Computed values

r2SCAN-D4//ωB97X-D3(BJ) run on gas-phase dissociative electron attachment e⁻ + GaMe(OAc) → Ga(OAc) + CH3⁻ (remark: not checked against measurements) finished: 0 K thermochemical limit for the reaction = 1.23 eV
PBE0-D3(BJ)//ωB97X-D3(BJ) run on the gas-phase dissociative ionization e⁻ + TaCl(NH2) → Ta(NH2)⁺ + Cl + 2 e⁻ (remark: not checked against measurements; a ground state's spin is unsure) finished: 0 K thermochemical limit for the reaction = 11.76 eV
ωB97M-V//ωB97X-D3(BJ) run on the gas-phase dissociative electron attachment e⁻ + SiCl3(OH) → SiCl2(OH)⁻ + Cl (remark: not checked against measurements) finished: 0 K thermochemical limit for the reaction = 2.18 eV
CCSD(T)//ωB97X-D3(BJ) run on gas-phase ion-pair formation e⁻ + SnCp → Sn⁺ + Cp⁻ + e⁻ (remark: not checked against measurements) finished: 0 K thermochemical limit for the reaction = 7.70 eV
ωB97M-V//ωB97X-D3(BJ) run on gas-phase dissociative ionization e⁻ + Si(OMe)3(OiPr) → Si(OMe)3 + OiPr⁺ (rearranged) + 2 e⁻ (remark: not checked against measurements) finished: 0 K thermochemical limit for the reaction = 11.03 eV
PBE0-D3(BJ)//ωB97X-D3(BJ) run on gas-phase dissociative electron attachment e⁻ + IrCp(CO)2 → Ir(CO)2⁻ + Cp (remark: not checked against measurements) finished: 0 K thermochemical limit for the reaction = 2.09 eV
PBE0-D3(BJ)//ωB97X-D3(BJ) run on gas-phase ion-pair formation e⁻ + Si(iBu)Cl3 → Si(iBu)Cl2⁺ + Cl⁻ + e⁻ (remark: not checked against measurements) finished: 0 K thermochemical limit for the reaction = 8.09 eV
r2SCAN-D4//ωB97X-D3(BJ) run on gas-phase dissociative ionization e⁻ + GeMe2Cl2 → GeMe2Cl + Cl⁺ + 2 e⁻ (remark: not checked against measurements) finished: 0 K thermochemical limit for the reaction = 17.24 eV
CCSD(T)//ωB97X-D3(BJ) run on gas-phase dissociative ionization e⁻ + NEtMe → C2H5 + NMe⁺ (rearranged) + 2 e⁻, parent molecule: ethylmethylaminyl radical (remark: not checked against measurements) finished: 0 K thermochemical limit for the reaction = 10.68 eV
r2SCAN-D4//ωB97X-D3(BJ) run on the gas-phase dissociative electron attachment e⁻ + Fe(OH) → Fe⁻ + OH (remark: not checked against measurements; a ground state's spin is unsure) finished: 0 K thermochemical limit for the reaction = 3.28 eV
PBE0-D3(BJ)//ωB97X-D3(BJ) run on gas-phase ion-pair formation e⁻ + Ni(CO)3(PMe3) → Ni(CO)3⁻ + PMe3⁺ + e⁻ (remark: not checked against measurements; the double hybrid and the other functionals disagree) finished: 0 K thermochemical limit for the reaction = 7.83 eV
r2SCAN-D4//ωB97X-D3(BJ) run on gas-phase ion-pair formation e⁻ + SiH3(iBu) → SiH3⁻ + iBu⁺ (rearranged) + e⁻ (remark: not checked against measurements) finished: 0 K thermochemical limit for the reaction = 8.48 eV
ωB97M-V//ωB97X-D3(BJ) run on gas-phase dissociative electron attachment e⁻ + GaHMe2 → GaMe2 + H⁻ (remark: not checked against measurements) finished: 0 K thermochemical limit for the reaction = 2.66 eV
CCSD(T)//ωB97X-D3(BJ) run on the gas-phase dissociative ionization e⁻ + SbF2Cl → SbFCl⁺ + F + 2 e⁻ (remark: not checked against measurements) finished: 0 K thermochemical limit for the reaction = 13.28 eV
B2GP-PLYP-D3(BJ)//ωB97X-D3(BJ) run on the gas-phase dissociative electron attachment e⁻ + As(O)H2 → As(O)H + H⁻ (remark: not checked against measurements) finished: 0 K thermochemical limit for the reaction = 0.90 eV
CCSD(T)//ωB97X-D3(BJ) run on RuCl + H⁺ + 2e⁻ channel in the electron ionization of gas-phase RuHCl (remark: not checked against measurements; a ground state's spin is unsure) finished: 0 K thermochemical limit for the reaction = 16.13 eV
PBE0-D3(BJ)//ωB97X-D3(BJ) run on gas-phase dissociative electron attachment e⁻ + AlH2(iBu) → AlH2 + iBu⁻ (remark: not checked against measurements) finished: 0 K thermochemical limit for the reaction = 3.22 eV
PBE0-D3(BJ)//ωB97X-D3(BJ) run on gas-phase ion-pair formation e⁻ + SiMe3(Me-amd) → SiMe2(Me-amd)⁺ + CH3⁻ + e⁻, Me-amd: N,N'-dimethylacetamidinato (remark: not checked against measurements) finished: 0 K thermochemical limit for the reaction = 7.53 eV
CCSD(T)//ωB97X-D3(BJ) run on gas-phase dissociative ionization e⁻ + SbH2(OEt) → SbH(OEt) + H⁺ + 2 e⁻ (remark: not checked against measurements) finished: 0 K thermochemical limit for the reaction = 16.36 eV
B2GP-PLYP-D3(BJ)//ωB97X-D3(BJ) run on GeH3⁺ + SiCl3 + 2e⁻ fragmentation channel of gas-phase Si(GeH3)Cl3 under electron impact (remark: not checked against measurements) finished: 0 K thermochemical limit for the reaction = 11.09 eV
ωB97M-V//ωB97X-D3(BJ) run on gas-phase dissociative electron attachment e⁻ + GaCl2(NEtMe) → GaCl2 + NEtMe⁻ (remark: not checked against measurements) finished: 0 K thermochemical limit for the reaction = 2.54 eV
r2SCAN-D4//ωB97X-D3(BJ) run on the gas-phase dissociative electron attachment e⁻ + GeF(NH2)2 → GeF(NH2) + NH2⁻ (remark: not checked against measurements) finished: 0 K thermochemical limit for the reaction = 0.86 eV
r2SCAN-D4//ωB97X-D3(BJ) run on reaction TeCl(SH)(g) + e⁻ → Te(SH)⁺(g) + Cl⁻(g) + e⁻ (remark: not checked against measurements; a ground state's spin is unsure) finished: 0 K thermochemical limit for the reaction = 7.49 eV
ωB97M-V//ωB97X-D3(BJ) run on the gas-phase dissociative ionization e⁻ + SnMe(OH)3 → Sn(OH)3⁺ + CH3 + 2 e⁻ (remark: not checked against measurements) finished: 0 K thermochemical limit for the reaction = 11.01 eV